First-principles data

The reaction Ge2H6(g) → GeH3* + GeH3* (dissociative adsorption) at two bonded surface atoms (bare Si and bare Si) on H-covered Si(110) surface, apart from the reacting sites (slab model with a 1.25 nm² lateral cell) was studied in RPBE//r²SCAN+rVV10 (remark: r2SCAN+rVV10 missed its lab check on barriers; other bonds change too; the product isn't quite the equation's), where its reverse barrier equals 0.81 eV.